Calculated properties

compound	system	functional	remark	result
adsorbed Ni3 cluster on the basal plane of monolayer 1T-SnS2	lowest-energy configuration found, surface reaction allowed	rev-vdW-DF2	the same calculation in r2SCAN+rVV10 missed its lab check; an atom lies within the surface; it reacts with the surface, and a lower structure may well be missing; the program warned about an electronic state	Eb = (E_slab + n E_atom − E_cluster/slab)/n 4.65 eV
oxygen vacancy near the Al2O3/GaN(0001) interface	0.8 Å into the amorphous Al2O3 from interface 1, the Ga face, (0001), of GaN against Al2O3, total charge +1, reaction: H in the O vacancy → the vacancy + H on a nearby anion	HISS + transition-state theory with a kT/h prefactor	one path at one site in one model; not checked against measurements	common logarithm of the forward rate coefficient in s⁻¹, with zero-point correction, at 125 °C -19.3; common logarithm of the forward rate coefficient in s⁻¹, with zero-point correction, at 400 °C -5.9
Be–Ta pair (neutral atoms, isolated)	lowest state found, φ defined by V(r) = (Z_1Z_2e²/4πε_0r)φ(r)	scalar-relativistic r2SCAN	not checked against measurements; lacks spin-orbit coupling, which matters here	screening function at an interatomic distance of 2.2 Å -0.000760
Cl atom loss from gaseous HfCl2(OH) to form HfCl(OH)	-	B2GP-PLYP-D3(BJ)//ωB97X-D3(BJ)	not checked against measurements; the spin-orbit correction may lower a closed shell slightly too much	BDE(0 K) 5.14 eV
amorphous HfO2 with 6.7 OH per nm²	reaction O-H* + TiCl4 → O-TiCl3* + HCl, 1.19 nm² cell, gas at 10 Pa	transition-state theory on rev-vdW-DF2//r2SCAN+rVV10	this method missed its lab check on sticking probabilities; one patch of a glass that a learned potential made	log10 of the reverse rate constant in s⁻¹ at 250 °C 8.1; log10 of the reaction probability at 250 °C 0.0
ZnO (P63mc) with H on 2.08% of the O sites (8.8×10²⁰ cm⁻³)	periodic array of neutral dopants, at the undoped r2SCAN lattice, site symmetry 3m, no spin-orbit coupling	r2SCAN	the same calculation in HSE06 missed its lab check; another form is close in energy, and other methods may prefer it	calculated ΔEg on doping (host-like band edges) 0.172 eV
tetragonal (P42/nmc) HfO2 with Al on 6.25% of the cation sites, compensating vacancies on 1.56% of the O sites and uncompensated vacancies on 1.56% of the O sites	stress-free, one quasi-random Hf30Al2O62 cell	LDA	not checked against measurements; the tetragonal cell is distorted, and is tetragonal only on average; the cell is held, and may deform if free	direction-averaged optical permittivity 5.26
cyclo[C(CHCH3)CHCHCHCH] adsorbed on Al/Ni-terminated NiAl(110) precovered with 2.1 I per nm²	surface cell area 0.94 nm²	RPBE//rev-vdW-DF2	the same calculation in rev-vdW-DF2 missed its lab check on clean surfaces	binding energy to the surface (negative if bound) 0.33 eV; E_ads − E_ads(clean surface), positive if weaker 0.05 eV
GaN	rhodium substituting for gallium	DD-RSH-CAM	less sure for a partly filled d or f shell	double donor level (+2/+1) above Ev 1.14 eV; double donor level (+2/+1) below Ec 2.49 eV; donor level (+1/0) above Ev 1.64 eV; donor level (+1/0) below Ec 2.00 eV; acceptor level (0/-1) above Ev 2.19 eV; acceptor level (0/-1) below Ec 1.45 eV
amorphous Si36N22C28H54 (SiCN:H, [H] = 39 at.%)	one H2O molecule, at the minimum-energy site of one simulation cell, centre 2.33 Å from the closest atom of the guest-free glass, closest contact H···N = 1.98 Å	r2SCAN on r2SCAN+rVV10 geometries	not checked against measurements; the glass is a bond-switching model; for the intact gas, which may also react with the glass	gas insertion energy E_ins (w.r.t. the free gas, negative for binding) -0.40 eV
Er-substituted wurtzite AlN (50% cation-site substitution)	zero stress, one Al24Er24N48 special quasirandom structure (SQS)	LDA	-	basal-plane static dielectric constant at fixed strain 11.10; c-axis static dielectric constant, strain-clamped 15.47
ZnO	iron substituting for zinc, 1 × 10^20 defects per cm^3, each with charge +1 and 5 unpaired electrons, no scattering by free carriers, mean over crystal directions	PBEsol (partly with r2SCAN force constants) + T-matrix and Boltzmann transport	the same calculation in r2SCAN missed its lab check on dopants that give free carriers; the defect's scattering is probably a little low; leaves out scattering by the defect's spin or reorientation	lattice thermal conductivity at room temperature with a boundary scattering length of 20 nm 9.77 W m-1 K-1; lattice thermal conductivity at room temperature with a boundary scattering length of 100 nm 19.2 W m-1 K-1; lattice thermal conductivity at room temperature with a boundary scattering length of 1000 nm 32.0 W m-1 K-1